Computed values

| Crystal | Space group | System | Functional | Distance between the Ni-Al neighbours that the load stretches most (at 0% shear strain) [Å] | Distance between the Ni-Al neighbours that the load stretches most (at 1.4% shear strain) [Å] | Distance between the Ni-Al neighbours that the load stretches most (at 3.5% shear strain) [Å] | Distance between the Ni-Al neighbours that the load stretches most (at 7% shear strain) [Å] | Distance between the Ni-Al neighbours that the load stretches most (at 10.5% shear strain) [Å] | Distance between the Ni-Al neighbours that the load stretches most (at 14% shear strain) [Å] |
|---|---|---|---|---|---|---|---|---|---|
| cubic AlNi | Pm3̄m | in shear on (110) along [001], other stresses relaxed | DFT-r2SCAN | 2.477 | 2.494 | 2.521 | 2.571 | 2.625 | 2.682 |